Simulation summary

We ran one-shot HSE06 on r²SCAN+rVV10 orbitals and geometries on a free-standing (111) slab of nonpolar orthorhombic (Pbcn) Hf₀.₅Zr₀.₅O₂ with 5 cation layers (indexing cell: 4.9 × 5.7 × 5.2 Å, cation order: alternating Hf/Zr planes, H₂O coverage: 2 per 48 Å² cell on each face) (remark: not checked against measurements; sensitive to the arrangement of H; the k-mesh can miss a band edge) and found that its ionization energy of the surface with the higher vacuum level is 8.39 eV, its ionization energy of the surface with the lower vacuum level is 8.21 eV, its E_EA on the high-vacuum-level side of the film is 2.20 eV, its E_vac − E_CBM on the side where the vacuum level is lower is 2.03 eV and its calculated band-gap energy (counting any surface states) is 6.2 eV. When a free-standing (001) film of 6 cation layers cut from antipolar orthorhombic (Pbca) HfO2 (indexed on a 10.0 × 5.2 × 5.0 Å cell, in-plane lattice relaxed, with areas as cut, bare) is calculated with r²SCAN+rVV10 (remark: the same calculation in HSE06 missed its lab check; the k-mesh can miss a band edge), the ionisation energy from the bulk band edge (mean of both faces) is 7.87 eV. When a free-standing (001) film of 6 cation layers cut from tetragonal (P42/nmc) ZrO2 (indexed on a 3.6 × 3.6 × 5.2 Å cell, at +1.5% biaxial strain, bare) is calculated with HSE06 on r²SCAN+rVV10 geometries (remark: this method missed its lab check; it may have no barrier to the lower form; only metastable; the k-mesh can miss a band edge), the ionisation energy from the bulk band edge (mean of both faces) is 8.59 eV. When a freestanding ZnO thin film with (112̄0) orientation and 10 cation layers derived from the wurtzite structure (P63mc) (with 3 adsorbed H₂O per face in a 29 Å² surface unit cell) is calculated with r²SCAN+rVV10 (remark: the same calculation in HSE06 missed its lab check; some molecules are loosely bound and turn easily; sensitive to the arrangement of H; the k-mesh can miss a band edge), the ionisation energy from the bulk band edge (mean of both faces) is 5.38 eV.